optB88-vdW//rev-vdW-DF2 gives a layer of surface-bound NO on a (110) slab of tetragonal MoSi2 terminated by both Mo and Si atoms (cell cross-section 1.25 nm^2) (remark: not checked against measurements; at best metastable in rev-vdW-DF2) an integral adsorption energy per adsorbate at 0.8 nm⁻² (negative if bound) of -3.19 eV and an integral adsorption energy per adsorbate at 6.4 nm⁻² (negative if bound) of -2.59 eV.
PBEsol on HSE06+D3(BJ) geometries gives an O dangling bond (backed by one Hf) with F in place of the O (charge 0; 1.3 Å into the amorphous HfO2 from the interface; nearest its centre are F at 0.0 Å, Hf at 1.9 Å and O at 2.8 Å) in a stack of a-HfO2/1L-WSe2 heterostructure (remark: atoms' shifts narrowly missed their lab check; one small model of the interface) a change in initial-state O 1s binding energy caused by the defect at one atom 3.9 Å from its centre of -0.04 eV, a change in initial-state Hf 4f binding energy caused by the defect at one atom 4.0 Å from its centre of -0.04 eV and a mean initial-state O 1s core-level shift (CLS) in binding energy due to the defect for 2 atoms at 4.0 Å from its centre of 0.01 eV.
HISS predicts that F on O's site in amorphous In-Ga-Zn oxide (In:Ga:Zn = 1:1:2) (at an O site originally bonded to Ga at 1.84 Å, Ga at 1.88 Å, Zn at 1.97 Å) (remark: a learned potential made the glass; not checked against measurements; one site in one model; includes a lasting rearrangement of the glass) has a V_O filling energy per ½F2 (charge 0 vacant, +1 occupied, ε_F at the CBM, negative if energy is released) of -4.80 eV and a V_O filling energy per ½F2 (charge +2 vacant, +1 occupied, ε_F at the CBM, negative if energy is released) of -4.59 eV.
PBEsol on HSE06 geometries gives O_{i} in tetragonal rutile SnO2 (charge +1, spin 1/2, about C1 symmetry, nucleus: Sn with 6 O at 1.96 to 2.11 Å, 2.11 Å from the atom with the most spin) (remark: the isotropic part lacks core polarization) a Fermi contact term of the ¹¹⁹Sn hyperfine interaction of 10.9 MHz and an anisotropic ¹¹⁹Sn hyperfine coupling constant b (A∥ = a + 2b) of -2.97 MHz.
RPBE//rev-vdW-DF2 gives (CH3)3CNH adsorbed on N-terminated ε-TaN(10-11) (remark: the same calculation in rev-vdW-DF2 missed its lab check) an E_form (ref. CH4(g), NH3(g), H2(g)) of 2.32 eV.
harmonic transition-state theory on rev-vdW-DF2 predicts that the splitting of CH3C(CH2)N* into CH3CN* and CH2* on the CoSi2(111) surface with silicon as the outermost layer (remark: this method missed its lab check on barriers) has a log10(k_f/s⁻¹) at 200 °C of -3.3, a log10(k_f/s⁻¹) at 300 °C of -0.5, a log10(k_f/s⁻¹) at 400 °C of 1.5 and a log10 of the reverse rate constant in s⁻¹ at 300 °C, per site at unit coverages of 5.4.
r2SCAN predicts that a Zn atom (bonded to 4 O; 3.44 Å from the defect) at an O vacancy (charge 0; the missing O was bonded to 1 In, 1 Ga and 1 Zn; nearest metals Ga at 1.5 Å, Zn at 1.8 Å, In at 1.8 Å, In at 3.4 Å and Zn at 3.4 Å) in a-InGaZnO4 obtained at a quenching rate of 3 K ps⁻¹ (remark: such values missed their lab check; a learned potential made the glass; the sign means little, as η is near 1) has a ⁶⁷Zn quadrupole coupling constant (C_Q) of 20.3 MHz and a quadrupolar asymmetry parameter η_Q of 0.93.
HSE06 on r2SCAN+rVV10 geometries predicts that a 5-layer stack of MoS2 in AbA BaB CbC BcB CbC stacking (registry given bottom first, anions in caps) (remark: not checked against measurements) has a theoretical E_g of 1.52 eV.
r2SCAN-D4//ωB97X-D3(BJ) predicts that SbOCl → SbO + Cl (gas phase) (remark: not checked against measurements) has a BDE(0 K) of 3.49 eV.
PBEsol ΔSCF on HSE06 geometries predicts that a Si atom (bonded to 1 O at 1.67 Å and 3 C at 1.88 Å; 0.8 Å into the 4H-SiC from the interface at the Si face (0001) of 4H-SiC) in a stack of Al2O3 film on (0001)-oriented 4H-SiC (remark: atoms' shifts narrowly missed their lab check; one small model of the interface; the frozen core made Si's shifts 12% too large in test molecules) has a Si 2p XPS peak shift toward higher binding energy from the average position inside the 4H-SiC of 0.31 eV, an initial-state component of the Si 2p BE shift (vs. mean BE inside the 4H-SiC) of 0.03 eV and a total minus initial-state Si 2p core-level shift (both relative to the mean line inside the 4H-SiC) of 0.28 eV.
CCSD(T)//ωB97X-D3(BJ) predicts that the gas-phase dissociative ionization e⁻ + BH2(OH) → BH(OH) + H⁺ + 2 e⁻ (remark: not checked against measurements) has a thermodynamic energy threshold E_thr at 0 K of 18.03 eV.
r2SCAN with HSE06 band edges predicts that Ta_{i} in TiZrPb2O6 (R3m) (at the chemical-potential limit giving the lowest formation energy, Δμ(Ta) = -5.25 eV (elemental reference)) (remark: a lower state may be missing; the guest may have taken a host atom's site; an unsure finite-size correction; not checked against measurements) has a formation energy (charge +5, Fermi level at VBM) of -7.08 eV and a formation energy (E_F = E_g/2) of 2.62 eV.
transition-state theory on CCSD(T)//PBE0-D3(BJ) gives the gas-phase reaction SnEt4 + HF → SnEt3F + C2H6 (remark: not checked against measurements; the barrier from the reactants' complex may be much higher) a log10 k_eff (s⁻¹) per molecule at 100 Pa co-reactant pressure and 200 °C of -7.7, a log10 k_eff (s⁻¹) per molecule at 100 Pa co-reactant pressure and 300 °C of -5.8 and a log10 k_eff (s⁻¹) per molecule at 100 Pa co-reactant pressure and 400 °C of -4.4.
HSE06 on r2SCAN geometries predicts that Cl on an interstitial site at the 90° Lomer dislocation in Si (Fd-3m) (Burgers vector 1/2⟨110⟩, line along ⟨110⟩, glide plane (001), core structure: 5/7 ring, one defect per 15.4 Å of line) (remark: the same calculation in r2SCAN missed its lab check; the crystal between the cell's cores is strongly sheared) has a defect–dislocation interaction energy at defect charge q = +1, with attraction counted as positive of 2.59 eV.
HSE06 ΔSCF on r2SCAN+rVV10 geometries predicts that a surface Ti atom (bonded to 5 O, and to Cl of the adsorbate; 0.7 Å below the adsorbate-free surface's top heavy atom; one of 3 alike) beside the adsorbed product of the step HfCl4 → HfCl3* + Cl* on pristine anatase TiO2(101) (adsorbed at an areal density of 0.86/nm²) (remark: its lab check passed, but had no case like this; its calibration, in a metal, may not carry over; the product may have lower forms; less sure, as electrons probably drifted into a level that the hole pulls down; less sure for a transition metal in a compound) has a Ti 2p3/2 binding energy (referenced to the vacuum level of the adsorbate-free surface, calibrated to one measured line) of 463.72 eV.
ωB97M(2)//ωB97M-V predicts that the gas-phase reaction CdH2 → Cd + H2 (remark: not checked against measurements) has a single-step enthalpy barrier at 298 K of 311.3 kJ/mol.
HISS gives interstitial H next to interstitial H in monoclinic HfO2 (P21/c) (net spin 0 μB at charge +2 and 1 μB at charge +1) (remark: one charge is never the lowest (negative U); the pair isn't bound at some charges; this method missed its lab check) a (2+/+) charge transition level above the VBM of 6.08 eV and a (2+/+) charge transition level below the CBM of 0.50 eV.
HSE06 ΔSCF on r2SCAN+rVV10 geometries gives an N atom (in C9H22N3, which has no bond to the surface; bonded to 3 C) of reacted N,N'-diisopropyl-N'',N''-dimethylguanidine (turned into C9H22N3 (with H from the slab, with no bond to the surface)) on α-cristobalite SiO2(101) with 4.9 single silanols per nm² (coverage 0.61 per nm²) (remark: not checked against measurements; other products may be lower) a core-level N 1s binding-energy shift (relative to N bonded to 3 C in gaseous Hguan) of 1.37 eV.
PBE0-D3(BJ)//ωB97X-D3(BJ) predicts that the gas-phase dissociative ionization e⁻ + IrCp(PF3) → Ir(PF3)⁺ + Cp + 2 e⁻ (remark: not checked against measurements; a ground state's spin is unsure) has a thermodynamic energy threshold E_thr at 0 K of 11.52 eV.
CCSD(T)//PBE0-D3(BJ) predicts that the gas-phase reaction BiMe2(iBu) → BiMe2 + iBu (remark: not checked against measurements) has a bond dissociation enthalpy at 298 K of 210.0 kJ/mol.
transition-state theory on optB88-vdW//r2SCAN+rVV10 gives trichloro(cyclopentadienyl)hafnium adsorbed on a full inhibitor layer of acetic acid (bound by AcOH → C2H3O2* + ½ H2; 7.4 per nm²), less one molecule per cell, on bare W(110) (1.48 nm² cell) (remark: not checked against measurements; a better pose may have been missed; with estimated vibrations) a log10 k_des (k_des in s⁻¹) for desorption of the intact molecule at 150 °C of 12.7.
r2SCAN+rVV10 predicts that an inhibitor layer of tris(dimethylamino)(methyl)silane (bound by SiMe(NMe2)3 + H* → SiC5H15N2* + C2H7N) on a-Al2O3 slab with 7.2 surface OH per nm² (simulation cell cross-section 1.11 nm²) (remark: this method missed its lab check on layers' densities and losses; one patch of a glass that a learned potential made; the full layer is bonded otherwise than a lone molecule; the slab has a lower form) has a stepwise reaction energy per added molecule for a coverage increase from 0.9 to 1.8 molecules/nm² of -1.38 eV and a stepwise reaction energy per added molecule for a coverage increase from 1.8 to 2.7 molecules/nm² of -0.38 eV.
r2SCAN gives N in an interstitial site of the Σ3 (111)[1-10] symmetric tilt boundary of CsCl-type NiAl (segregant areal density 3.52 nm^-2) a shortest N-Ni contact of 1.90 angstrom, a shortest N-Al contact of 2.01 angstrom, a Bader charge q_B of the N impurity of -2.21 e and a solute-induced expansion normal to the boundary (relative to the clean boundary) of 0.06 angstrom.
LC-ωPBE-D3(BJ)/SMD//B3LYP-D4 predicts that the reaction of [BF2(OH)-OH]⁻ with HF in water that breaks the B-O bond of the anion (3 additional explicit water molecules, 1 M etchant, dissociative pathway) (remark: this method missed its lab check) has a ΔG(separated reactants → reactant complex) at 25 °C of 10.0 kJ/mol, a relative Gibbs free energy of the intermediate at 25 °C (bond broken and not replaced, separated reactants = 0) of 63.9 kJ/mol and a relative Gibbs energy of the post-reaction complex (25 °C, separated reactants as zero) of -5.5 kJ/mol.